Compound  Space group  Method  Remark  Formation energy [eV per atom]
Y8Te3Se  Amm2  mBEEF  doubtful: it includes the strain energy of another functional's geometry  -0.90